First-principles data

With r²SCAN+rVV10, we obtain for Sn$_4$GeTe$_4$Se(11-20) surface (R3m, No. 160) an E$_{surf}$ of 0.41 J m-2.